DFT results

Q: What does SevenNet-l3i5 (machine-learned potential) give for Al3Ga2As3Sb2 [R3m]?
A: The mean atomic volume is 26.1 Å^3/atom.

Task: estimate the HSE06@PBE result for Al<sub>2</sub>SnGeO<sub>6</sub> [R3].
Answer: calculated band gap E<sub>g</sub> 2.42 eV